First-principles data

compound, symmetry, system, functional, largest shift of a host atom [Å]
trigonal Be3CS, "P3m1, no. 156", "neutral interstitial O atom, 35-atom supercell, -1.2% in-plane biaxial strain, (0001)-oriented in the ordered crystal's frame", PBE+D3(BJ), 0.627